First-principles data

| compound | space group | functional | result |
|---|---|---|---|
| ordered ScSe₀.₂₅S₀.₇₅ | Cmmm, no. 65 | DFT-r2SCAN | real permittivity ε′ at 633 nm -6.5; dielectric loss factor ε″ at 633 nm wavelength 5.3 |
| YAg₂SbS₄ | P2/m, no. 10 | DFT-r2SCAN | modulus of rigidity (G) 18.9 GPa; Young's modulus (Y) 51.9 GPa; Poisson ratio 0.37; theoretical density 5.39 g/cc; hydrostatic bulk modulus 66.3 GPa; elastic anisotropy (universal index) 2.1 |
| PdAu4 | C2/m | DFT-r2SCAN | average interband ε₂ between 800 and 2500 nm 14 |
| Y₃AlGe₃ | Cmcm, no. 63 | DFT-r2SCAN | reflectivity for light of wavelength 450 nm 47 %; reflectivity for light of wavelength 550 nm 46 %; reflectivity for light of wavelength 633 nm 51 %; reflectivity for light of wavelength 650 nm 52 % |
| La₆IrSe₅ | C2/m, no. 12 | r2SCAN+rVV10 | Drude plasma frequency 1.61 eV; Fermi velocity v_F (rms) 2.24 ×10⁵ m/s; product of electrical resistivity ρ and carrier mean free path λ 45.2 ×10⁻¹⁶ Ω m²; ħω_p,min 1.56 eV; ħω_p (max) 1.67 eV; ρλ product along the best axis 42.3 ×10⁻¹⁶ Ω m² |
| Zr₆CoZn₂ | P-62m, no. 189 | DFT-r2SCAN | orbital-resolved DOS at E_F for Zr 4d (eV⁻¹ per Zr atom) 1.22; orbital-resolved DOS at E_F for Co 3d (eV⁻¹ per Co atom) 0.48; orbital-resolved DOS at E_F for Zn 3d (eV⁻¹ per Zn atom) 0.026 |
| La₂Pd₁₂Si₇ | P-3, no. 147 | DFT-r2SCAN | CIELAB lightness L* 76; CIE 1976 a* coordinate 1; CIELAB yellow-blue coordinate b* 4; chroma (C*_ab) 4 |
| TaNb₆Ru₅ | Cmmm, no. 65 | DFT-r2SCAN | average partial charge on tantalum by Bader partitioning -0.03 e; average partial charge on niobium by Bader partitioning 0.99 e; average partial charge on ruthenium by Bader partitioning -1.18 e |